Simulation summary

CuC<sub>4</sub>N<sub>2</sub>H<sub>4</sub>Cl<sub>2</sub>, neutral Cl monovacancy (V<sub>Cl</sub>) in a sheet, 26-atom cell by TASK (remark: doubtful) => ionization potential 3.8 eV
ordered ScIn<sub>0.8</sub>Ga<sub>0.2</sub> (101) (P4/mmm), 9.4 Å film by r²SCAN+SOC => workfunction 3.6 eV